Relaxed structures from a DFT study of As on Ga's site at the P core of the 30° Shockley partial in GaP (F-43m)

They can include metastable forms and reference structures, such as a clean host or a free molecule. Learned potentials proposed many of the starting structures, and made any amorphous part.

The defect in the dipole's cell (AsGa287P288, charge -2), relaxed in r2SCAN:
576
Lattice="20.6184 -18.908 0.9328 19.5518 18.908 -0.8187 0 0 15.4207" pbc="T T T"
P 12.014 9.028 -0.356
Ga 27.625 9.856 -0.266
P 16.52 5.874 -0.184
Ga 25.441 6.683 -0.193
P 18.739 9.027 -0.157
P 25.416 9.039 -0.193
Ga 14.256 9.812 -0.23
P 14.288 12.181 -0.201
Ga 23.282 3.533 -0.093
P 23.223 5.892 -0.144
Ga 18.751 6.664 -0.148
Ga 20.969 9.818 -0.148
P 20.982 12.179 -0.111
Ga 16.532 12.965 -0.125
Ga 23.208 12.978 -0.133
P 23.25 15.334 -0.058
Ga 21.174 0.383 0.042
P 16.598 15.327 -0.039
Ga 18.844 16.13 -0.012
Ga 14.482 0.295 0.095
Ga 25.828 -2.745 0.227
Ga 12.487 -2.739 0.339
P 30.429 -3.449 0.387
Ga 10.311 -5.969 0.468
Ga 30.411 -5.838 0.476
P 10.324 -3.663 0.498
P 8.078 -6.715 0.59
Ga 5.918 -2.749 0.72
Ga 32.698 -2.703 0.827
P 6.008 -0.389 0.883
Ga 3.84 0.398 0.928
P 39.645 -0.409 1.064
Ga 37.445 0.393 1.122
P 32.87 -0.356 1.232
P 4.063 2.762 1.159
Ga 6.335 3.52 1.226
P 6.388 5.893 1.313
Ga 33.165 3.605 1.444
P 33.201 5.953 1.48
Ga 8.65 6.63 1.462
Ga 10.894 9.848 1.546
P 10.965 2.632 1.589
P 30.953 2.888 1.611
P 13.152 5.867 1.642
Ga 28.759 6.738 1.615
P 28.744 9.08 1.638
Ga 13.174 3.49 1.702
P 26.56 5.905 1.726
Ga 15.386 6.659 1.727
P 15.383 9.028 1.711
Ga 24.3 9.815 1.744
P 17.714 2.735 1.828
P 24.405 2.749 1.838
Ga 19.933 3.523 1.843
Ga 26.613 3.544 1.777
P 19.878 5.883 1.788
Ga 22.102 6.67 1.783
P 22.078 9.027 1.776
Ga 17.619 9.814 1.767
P 17.641 12.177 1.805
P 24.297 12.167 1.779
Ga 19.874 12.969 1.825
P 28.888 -0.39 1.882
Ga 11.261 0.26 1.932
Ga 24.534 0.39 1.934
P 19.928 15.331 1.908
Ga 22.161 16.135 1.89
P 9.129 -0.61 1.968
P 15.66 -0.414 2.038
P 22.325 -0.403 1.97
Ga 17.852 0.378 1.992
P 18.013 -16.144 2.125
Ga 20.239 -15.348 2.092
P 20.235 -3.545 2.106
Ga 15.77 -2.765 2.148
Ga 22.455 -2.76 2.107
P 20.299 -12.985 2.167
Ga 15.866 -12.182 2.225
Ga 22.533 -12.2 2.174
P 15.87 -9.828 2.249
P 22.552 -9.836 2.202
Ga 24.789 -9.055 2.241
Ga 18.089 -9.044 2.206
P 18.069 -6.687 2.189
P 24.78 -6.69 2.217
Ga 20.29 -5.903 2.172
P 13.583 -3.589 2.243
P 26.975 -3.535 2.195
Ga 29.207 -2.709 2.237
Ga 30.942 0.629 2.242
Ga 13.618 -5.926 2.279
Ga 27.016 -5.898 2.283
P 29.284 -9.883 2.372
Ga 11.419 -9.061 2.372
P 11.406 -6.72 2.398
P 31.536 -6.674 2.436
Ga 9.183 -2.843 2.412
Ga 6.96 -5.951 2.535
Ga 33.788 -5.917 2.649
P 6.975 -3.617 2.606
P 33.842 -3.553 2.735
Ga 36.11 -2.781 2.829
Ga 7.245 0.363 2.823
P 2.744 -0.403 2.857
Ga 0.549 0.397 2.917
P 36.34 -0.421 3.032
Ga 34.148 0.361 3.129
P 7.474 2.719 3.162
P 34.249 2.753 3.329
Ga 9.766 3.416 3.428
P 9.772 5.82 3.43
Ga 32.098 6.725 3.428
P 29.858 6.021 3.543
Ga 12.006 6.649 3.54
P 12.015 9.035 3.501
Ga 29.886 3.699 3.55
Ga 14.256 9.82 3.625
Ga 27.635 9.836 3.588
P 14.342 2.719 3.678
P 27.727 2.759 3.698
Ga 16.57 3.514 3.734
P 16.523 5.879 3.671
P 23.227 5.89 3.708
Ga 18.753 6.665 3.708
Ga 25.445 6.683 3.659
P 18.739 9.027 3.697
P 25.417 9.038 3.66
Ga 20.968 9.816 3.708
P 14.281 12.19 3.657
P 20.98 12.177 3.744
Ga 16.525 12.967 3.734
Ga 23.206 12.97 3.721
Ga 27.802 0.376 3.826
P 21.072 2.742 3.78
Ga 23.284 3.531 3.759
P 16.58 15.33 3.826
P 23.248 15.331 3.799
Ga 18.822 16.13 3.848
P 19.016 -0.406 3.909
P 25.606 -0.402 3.902
Ga 14.484 0.36 3.933
Ga 21.214 0.385 3.891
P 21.333 -16.141 4.015
Ga 23.576 -15.347 4.021
Ga 19.117 -2.763 4.029
P 12.268 -0.439 3.991
Ga 16.905 -15.35 4.069
P 16.963 -12.985 4.137
P 23.644 -12.982 4.103
Ga 19.186 -12.197 4.102
P 19.201 -9.834 4.131
Ga 21.428 -9.049 4.126
P 21.413 -6.689 4.109
Ga 16.957 -5.911 4.123
Ga 23.643 -5.907 4.129
P 16.913 -3.557 4.064
P 23.589 -3.548 4.058
Ga 12.449 -2.784 4.148
Ga 25.817 -2.753 4.089
Ga 25.891 -12.205 4.16
P 25.917 -9.834 4.181
Ga 14.764 -9.058 4.193
P 14.748 -6.713 4.186
P 28.175 -6.671 4.232
P 30.443 -3.446 4.236
P 12.547 -9.844 4.271
Ga 28.165 -9.055 4.273
Ga 10.286 -5.932 4.34
Ga 30.415 -5.836 4.326
P 8.071 -6.728 4.443
P 10.252 -3.581 4.365
Ga 5.928 -2.789 4.562
Ga 32.735 -2.735 4.669
P 6.083 -0.421 4.721
Ga 31.01 0.626 4.724
Ga 3.886 0.397 4.789
P 39.584 -0.408 4.936
Ga 37.385 0.395 5.005
P 4.075 2.764 5.01
P 33.06 -0.413 5.076
Ga 6.341 3.537 5.068
P 6.387 5.906 5.164
Ga 33.186 3.61 5.28
P 33.209 5.956 5.338
Ga 8.644 6.657 5.316
P 30.988 2.871 5.429
Ga 10.894 9.858 5.399
P 10.933 2.661 5.456
P 13.146 5.865 5.499
Ga 28.755 6.738 5.497
P 28.746 9.077 5.505
Ga 13.182 3.487 5.566
Ga 26.605 3.545 5.614
P 19.885 5.886 5.642
P 26.555 5.905 5.582
Ga 15.386 6.658 5.581
Ga 22.108 6.67 5.636
P 15.382 9.027 5.564
P 22.08 9.027 5.631
Ga 17.619 9.811 5.622
Ga 24.302 9.81 5.598
P 24.294 12.163 5.636
P 29.065 -0.339 5.728
P 17.728 2.742 5.68
P 24.398 2.748 5.694
Ga 19.947 3.527 5.696
P 17.64 12.174 5.657
Ga 19.872 12.967 5.679
Ga 22.15 16.135 5.74
P 15.701 -0.413 5.832
P 22.305 -0.406 5.846
Ga 17.891 0.385 5.811
Ga 24.505 0.388 5.818
P 19.922 15.328 5.758
Ga 20.224 -15.345 5.95
Ga 11.165 0.333 5.939
P 17.996 -16.143 5.984
P 20.293 -12.982 6.022
Ga 22.526 -12.192 6.029
Ga 20.292 -5.905 6.034
P 20.236 -3.547 5.973
P 26.997 -3.516 6.045
Ga 15.789 -2.77 5.979
Ga 22.455 -2.762 5.97
Ga 15.872 -12.181 6.083
P 15.873 -9.828 6.116
P 22.552 -9.829 6.056
Ga 18.092 -9.045 6.067
Ga 24.789 -9.044 6.095
P 18.071 -6.689 6.056
P 24.787 -6.679 6.07
Ga 13.629 -5.934 6.113
Ga 27.026 -5.883 6.131
P 13.594 -3.584 6.053
Ga 29.236 -2.677 6.084
P 29.281 -9.865 6.228
Ga 11.429 -9.09 6.211
P 11.425 -6.755 6.216
P 31.533 -6.666 6.293
Ga 6.96 -5.969 6.39
Ga 9.173 -2.908 6.366
Ga 33.785 -5.911 6.514
P 6.955 -3.628 6.474
P 33.83 -3.546 6.615
Ga 36.093 -2.768 6.697
P 2.731 -0.402 6.686
Ga 0.542 0.401 6.747
Ga 7.067 0.392 6.712
P 36.27 -0.403 6.93
P 9.156 -0.614 7.007
P 7.454 2.732 7.013
Ga 34.061 0.42 7.051
P 34.236 2.785 7.197
Ga 9.757 3.457 7.301
P 9.761 5.849 7.283
Ga 32.094 6.724 7.288
Ga 29.893 3.595 7.387
P 29.875 5.952 7.393
Ga 12.005 6.662 7.394
P 12.015 9.044 7.354
Ga 27.627 9.837 7.445
P 14.372 2.737 7.531
P 27.709 2.775 7.545
P 16.533 5.893 7.525
Ga 25.441 6.677 7.518
P 25.415 9.033 7.517
Ga 14.261 9.82 7.48
P 14.289 12.188 7.511
Ga 27.88 0.422 7.621
P 21.07 2.742 7.639
Ga 16.593 3.533 7.586
Ga 23.285 3.531 7.618
P 23.223 5.89 7.567
Ga 18.763 6.672 7.562
P 18.742 9.032 7.553
Ga 20.971 9.817 7.563
P 20.976 12.177 7.6
Ga 16.532 12.968 7.587
Ga 23.2 12.965 7.577
P 12.482 -0.456 7.731
P 25.668 -0.392 7.731
Ga 14.63 0.388 7.744
P 16.594 15.329 7.674
P 23.221 15.323 7.651
Ga 18.837 16.131 7.705
P 18.973 -0.401 7.779
Ga 21.182 0.383 7.758
P 21.331 -16.138 7.863
Ga 16.904 -15.347 7.933
Ga 23.573 -15.342 7.869
P 16.893 -3.545 7.925
P 23.601 -3.542 7.914
Ga 19.105 -2.759 7.887
Ga 25.83 -2.746 7.938
P 16.964 -12.984 7.998
P 23.64 -12.978 7.953
Ga 19.188 -12.196 7.962
Ga 25.884 -12.2 8.012
P 19.206 -9.835 7.989
P 25.914 -9.829 8.034
Ga 21.433 -9.049 7.984
P 14.73 -6.689 8.05
P 21.421 -6.688 7.966
Ga 16.947 -5.903 7.982
Ga 23.651 -5.903 7.985
Ga 12.501 -2.812 7.981
P 12.535 -9.834 8.139
Ga 14.752 -9.046 8.053
Ga 28.157 -9.037 8.124
P 28.168 -6.66 8.087
P 30.429 -3.446 8.096
Ga 10.326 -6.053 8.174
Ga 30.411 -5.834 8.184
P 10.352 -3.74 8.176
P 8.077 -6.734 8.295
Ga 5.88 -2.784 8.418
Ga 32.699 -2.701 8.538
P 5.921 -0.411 8.58
Ga 3.77 0.418 8.655
P 39.629 -0.409 8.789
Ga 37.433 0.394 8.84
P 32.871 -0.355 8.943
P 4.054 2.774 8.865
Ga 6.324 3.545 8.927
P 6.379 5.914 9.016
Ga 33.166 3.603 9.159
P 33.203 5.952 9.198
Ga 8.627 6.695 9.16
P 9.234 -0.579 9.279
P 10.979 2.712 9.281
P 30.953 2.888 9.324
P 13.163 5.897 9.349
Ga 28.761 6.739 9.329
Ga 10.896 9.861 9.256
Ga 13.203 3.532 9.408
P 26.561 5.907 9.439
Ga 15.401 6.676 9.437
P 15.389 9.04 9.422
P 28.747 9.084 9.354
P 17.723 2.745 9.54
Ga 26.614 3.545 9.489
P 19.884 5.889 9.5
Ga 22.108 6.675 9.495
P 22.085 9.034 9.488
Ga 17.626 9.821 9.479
Ga 24.308 9.823 9.454
P 17.644 12.183 9.517
P 24.308 12.178 9.487
Ga 19.878 12.972 9.54
P 28.89 -0.389 9.594
Ga 11.348 0.373 9.566
Ga 24.535 0.39 9.649
P 24.406 2.749 9.55
Ga 19.945 3.529 9.555
P 19.929 15.332 9.622
Ga 22.162 16.135 9.61
P 15.636 -0.397 9.746
P 22.325 -0.403 9.687
Ga 17.85 0.388 9.701
P 18.009 -16.144 9.838
Ga 20.233 -15.346 9.807
P 20.238 -3.544 9.823
Ga 22.459 -2.76 9.821
P 20.297 -12.984 9.88
Ga 15.867 -12.182 9.939
Ga 22.53 -12.198 9.889
P 22.553 -9.834 9.915
Ga 18.092 -9.045 9.92
P 18.072 -6.687 9.906
P 24.781 -6.687 9.93
Ga 20.293 -5.903 9.886
P 13.569 -3.537 9.949
P 26.976 -3.534 9.907
Ga 15.776 -2.756 9.85
Ga 29.208 -2.708 9.948
P 15.872 -9.827 9.966
Ga 24.789 -9.051 9.955
Ga 13.613 -5.901 9.986
Ga 27.017 -5.896 9.994
Ga 9.213 -2.86 10.024
Ga 30.943 0.63 9.955
P 29.274 -9.839 10.076
Ga 11.425 -9.065 10.092
P 11.411 -6.72 10.123
P 31.537 -6.664 10.147
Ga 6.974 -5.941 10.238
P 6.994 -3.594 10.291
Ga 33.79 -5.912 10.361
P 33.843 -3.549 10.448
Ga 7.263 0.396 10.378
Ga 36.109 -2.78 10.544
P 2.736 -0.404 10.588
Ga 0.541 0.4 10.639
P 36.336 -0.42 10.75
Ga 34.146 0.361 10.844
P 7.495 2.735 10.83
P 34.249 2.752 11.043
Ga 9.755 3.544 11.098
P 9.759 5.909 11.107
Ga 32.098 6.732 11.144
P 12.02 9.048 11.212
Ga 29.887 3.702 11.262
P 29.859 6.025 11.257
Ga 12.012 6.668 11.25
Ga 14.261 9.827 11.339
Ga 27.638 9.858 11.3
P 14.357 2.753 11.382
P 27.728 2.761 11.41
Ga 16.59 3.531 11.45
P 16.528 5.891 11.383
P 23.231 5.895 11.421
Ga 18.76 6.674 11.421
Ga 25.448 6.693 11.372
P 18.746 9.035 11.409
P 25.423 9.051 11.372
Ga 20.976 9.825 11.42
P 14.284 12.195 11.369
Ga 16.528 12.97 11.447
Ga 23.223 12.983 11.434
Ga 27.803 0.377 11.537
P 21.072 2.745 11.494
Ga 23.285 3.535 11.472
P 20.993 12.186 11.455
P 16.585 15.331 11.539
P 23.282 15.343 11.503
P 12.248 -0.374 11.613
P 18.994 -0.401 11.625
P 25.608 -0.403 11.614
Ga 21.2 0.387 11.602
Ga 18.828 16.13 11.563
P 21.335 -16.139 11.726
Ga 23.579 -15.346 11.74
Ga 19.109 -2.759 11.739
Ga 14.496 0.418 11.668
Ga 16.905 -15.35 11.783
P 23.644 -12.982 11.817
Ga 19.187 -12.196 11.816
P 19.203 -9.834 11.844
Ga 21.431 -9.049 11.839
P 21.415 -6.689 11.822
Ga 16.952 -5.902 11.833
Ga 23.645 -5.907 11.843
P 16.9 -3.547 11.775
P 23.591 -3.548 11.772
Ga 25.819 -2.754 11.802
P 16.964 -12.985 11.85
Ga 25.891 -12.205 11.878
P 25.918 -9.834 11.895
Ga 14.759 -9.041 11.902
P 14.738 -6.689 11.897
P 28.174 -6.666 11.948
P 30.443 -3.445 11.948
Ga 12.424 -2.75 11.879
P 12.546 -9.834 11.992
Ga 28.162 -9.047 11.993
Ga 10.273 -5.872 12.038
Ga 30.416 -5.834 12.04
P 10.221 -3.493 12.049
P 8.073 -6.698 12.156
Ga 5.968 -2.76 12.274
Ga 32.734 -2.734 12.382
P 6.206 -0.401 12.377
Ga 31.01 0.626 12.436
Ga 3.971 0.391 12.472
As 10.229 0.504 12.476
P 39.587 -0.409 12.656
Ga 37.388 0.395 12.721
P 4.096 2.759 12.715
P 33.058 -0.413 12.79
Ga 6.364 3.512 12.785
P 6.399 5.889 12.869
Ga 33.186 3.611 12.992
P 33.21 5.958 13.049
Ga 8.648 6.654 13.042
P 10.868 2.703 13.052
P 30.989 2.872 13.14
Ga 10.895 9.856 13.116
P 13.125 5.832 13.208
Ga 28.755 6.75 13.207
P 28.744 9.092 13.216
Ga 13.183 3.437 13.29
Ga 26.605 3.55 13.325
P 26.557 5.912 13.293
Ga 15.371 6.641 13.295
Ga 22.11 6.679 13.348
P 15.377 9.016 13.275
P 22.09 9.039 13.342
Ga 17.616 9.807 13.333
Ga 24.313 9.836 13.311
P 24.321 12.194 13.349
P 29.065 -0.34 13.439
P 17.722 2.743 13.397
P 24.398 2.75 13.405
Ga 19.942 3.529 13.411
P 19.886 5.89 13.354
P 17.644 12.172 13.368
Ga 19.879 12.968 13.39
Ga 22.178 16.138 13.45
Ga 17.85 0.383 13.53
Ga 24.501 0.39 13.526
P 19.941 15.33 13.466
P 15.648 -0.401 13.576
P 22.3 -0.405 13.552
P 18 -16.143 13.696
Ga 20.229 -15.346 13.664
P 20.296 -12.983 13.735
Ga 22.53 -12.195 13.744
Ga 20.288 -5.902 13.742
P 20.23 -3.545 13.681
Ga 15.757 -2.759 13.685
Ga 22.45 -2.761 13.679
Ga 15.871 -12.177 13.791
P 15.871 -9.823 13.82
P 22.554 -9.831 13.769
Ga 18.091 -9.041 13.776
Ga 24.792 -9.048 13.812
P 18.067 -6.684 13.763
P 24.788 -6.682 13.784
Ga 13.612 -5.898 13.823
Ga 27.027 -5.885 13.849
P 13.559 -3.549 13.79
P 26.998 -3.517 13.759
Ga 29.236 -2.677 13.797
P 29.282 -9.867 13.945
Ga 11.418 -9.048 13.919
P 11.403 -6.703 13.925
P 31.533 -6.668 14.006
Ga 6.987 -5.897 14.111
Ga 9.235 -2.675 14.093
Ga 33.785 -5.912 14.226
P 7.027 -3.547 14.189
P 33.831 -3.547 14.326
Ga 36.094 -2.768 14.408
P 2.786 -0.401 14.374
Ga 7.28 0.314 14.431
Ga 0.584 0.398 14.447
P 9.522 -0.371 14.584
P 36.27 -0.404 14.641
P 7.45 2.701 14.734
Ga 34.061 0.42 14.762
P 34.237 2.785 14.907
Ga 9.738 3.362 15.03
P 9.774 5.788 14.985
Ga 32.09 6.734 14.993
Ga 29.893 3.598 15.096
P 29.874 5.955 15.1
Ga 11.999 6.64 15.11
Ga 27.879 0.423 15.33
P 14.344 2.679 15.254
P 27.709 2.776 15.254
Ga 16.557 3.507 15.3
P 12.332 -0.468 15.42
P 25.666 -0.391 15.438
P 21.067 2.742 15.35
P 18.966 -0.401 15.483
P 21.347 -16.141 15.572
Ga 23.592 -15.352 15.582
Ga 16.906 -15.346 15.642
P 16.879 -3.542 15.627
P 23.598 -3.542 15.622
Ga 19.092 -2.759 15.594
P 16.964 -12.983 15.705
P 23.649 -12.986 15.663
Ga 19.188 -12.195 15.671
Ga 25.898 -12.217 15.725
P 19.205 -9.834 15.697
P 25.92 -9.843 15.747
Ga 21.432 -9.048 15.694
P 14.724 -6.689 15.748
P 21.418 -6.687 15.674
Ga 16.938 -5.897 15.688
Ga 23.649 -5.903 15.695
P 12.529 -9.821 15.838
Ga 28.163 -9.053 15.847
Ga 14.75 -9.041 15.755
P 28.171 -6.671 15.804
